Calculated properties

rhombohedral Mg(CH5N3)6(BH4)2 [R-3]; r2SCAN+rVV10; average volume per atom 8.2 Å3/atom
Sc8Sb4S3 [C2/m]; r2SCAN, harmonic; lowest zone-centre optical mode frequency calculated with r2SCAN (negative if imaginary) 52 cm^-1; maximum Γ-point phonon frequency ω_max (r²SCAN, no non-analytic term correction) 297 cm^-1; min. cell-doubling phonon freq. (r2SCAN, imaginary as negative) 42 cm^-1; largest-magnitude imaginary frequency in the r2SCAN phonon spectrum (shown as negative, 0 if none) 0 cm^-1; ω_max (r2SCAN) 297 cm^-1; average phonon frequency ⟨ω⟩ calculated with r2SCAN 167 cm^-1
orthorhombic SnNb(110) surface [Pnma]; DFT (r2SCAN) (remark: perhaps lowered by a distortion); surface energy σ 1.07 J/m²
orthorhombic aluminium antimonate (AlSbO4) [Cmmm]; hybrid DFT (HSE06); computed minimum direct band gap 3.83 eV; computed electronic band gap Eg with SOC included 3.84 eV